Simulation summary

We ran r2SCAN on Li3GaP2 (space group Ibam) and found that its avg. Bader vol. (Li) is 3.8 Å³, its avg. Bader vol. (Ga) is 14.7 Å³ and its avg. Bader vol. (P) is 36.3 Å³.